Simulation summary

(Al, Si)-codoped GeO2 (10^15.3 and 10^17.8 cm⁻³, respectively) grown at 950 °C with anion share 1 under a hydrogen partial pressure of 10^0 bar and post-annealed at 950 °C was studied in our DFT code (r2SCAN) (remark: hydrogen from H2 or its compound with the anion, whichever gives it the lower chemical potential), where its electron chemical potential at 300 K equals 0.257 eV, its acceptor ionization energy equals 0.112 eV, its log₁₀ of the solubility C_sol in cm⁻³ equals 20.38 and its μ − μ_sat equals -0.184 eV. Within our DFT code (r2SCAN), GaN grown in a hydrogen ambient (10^0 bar, 1050 °C, anion share 1) with Mg at a doping level of 10^15.3 cm⁻³ and given a post-growth anneal at 950 °C (remark: hydrogen from H2 or its compound with the anion, whichever gives it the lower chemical potential) is found to have an electron chemical potential at 300 K of 0.282 eV and an acceptor ionization energy of 0.218 eV. Within VASP (PBEsol), ZnO grown in a hydrogen ambient (10^−0.3 bar, 1300 °C, anion share 1) with Li at a doping level of 10^15 cm⁻³ and given a post-growth anneal at 430 °C (remark: hydrogen from H2 or its compound with the anion, whichever gives it the lower chemical potential) is found to have an electron chemical potential at 300 K of 0.206 eV, an acceptor ionization energy of 0.234 eV, a log₁₀ of the solubility C_sol in cm⁻³ of 21.48 and a μ − μ_sat of -2.57 eV. GeO2–SnO2 alloy (45% SnO2) doped with Al to 10^20 cm⁻³ and grown at 700 °C, anion share 1 and a hydrogen partial pressure of 10^−4 bar was studied in VASP (PBEsol) (remark: hydrogen from H2 or its compound with the anion, whichever gives it the lower chemical potential), where its electron chemical potential at 300 K equals 0.00709 eV, its base-10 logarithm of the compensating charge per cubic centimeter equals 14.39 and its μ − μ_sat equals 0.167 eV.